DFT results

Compound, Case, Theory, Result
β-Si3N4(0001) surface with 6.0 NH2/nm² and 6.0 NH/nm², "reaction N-SiHCl2* + NH3 → N-SiHCl(NH2)* + HCl (co-reactant's ligand exchange; following N-H* + SiHCl3 → N-SiHCl2* + HCl; the grafted Si is bonded to one NH of the surface), 1.50 nm² cell", r2SCAN+rVV10, zero-point correction to the activation barrier (from the adsorbed state) -0.20 eV; zero-point correction to the transition-state energy (relative to the separated reactants) -0.03 eV; zero-point correction to the adsorption energy before reaction 0.17 eV; zero-point correction to the reaction energy (from the separated reactants to the separated products) -0.08 eV
otherwise H-terminated Si(001)-(2×1) with nonrebonded SB steps, "reaction PH3(g) → PH2* + H* (dissociative adsorption) at two neighbouring atoms of a step's edge (bare Si and bare Si), 4.73 nm² cell", r2SCAN+rVV10, zero-point correction to the activation barrier (from the adsorbed state) -0.11 eV; zero-point correction to the transition-state energy (relative to the separated reactants) -0.01 eV; zero-point correction to the adsorption energy before reaction 0.10 eV; zero-point correction to the reaction energy (from the separated reactants to the product) 0.06 eV